First-principles data

Q: What does HSE06-D3(BJ)//r2SCAN+rVV10 give for the reaction O-H* + O-Ti(C5Me5)(OMe)2* → (O)2Ti(C5Me5)(OMe)* + MeOH (later ligand exchange; following O-H* + Ti(C5Me5)(OMe)3 → O-Ti(C5Me5)(OMe)2* + MeOH; the grafted Ti is bonded to one O of the surface) on a-SiO2 (4.1 OH/nm²) (computational cell spanning 1.45 nm^2) (remark: r2SCAN+rVV10 missed its lab check on barriers; may be largely strain; one patch of a glass that a learned potential made)?
A: The activation energy is 1.20 eV and the backward activation energy from the adsorbed product complex is 0.17 eV.

Q: What does rev-vdW-DF2//r2SCAN+rVV10 give for the reaction Ge-H* + ZnEt2 → Ge-Et* + ZnHEt (ligand's swap with surface hydrogen) on 2×1-reconstructed Ge(100) with each dimer atom terminated by one H (1.28 nm² simulation cell) (remark: not checked against measurements)?
A: The Ea from the adsorbed state is 1.31 eV, the transition-state energy relative to the separated reactants is 0.85 eV, the backward barrier from the adsorbed products is 1.45 eV and the maximum uphill energy along the full pathway through desorption, from any state to any later one is 1.31 eV.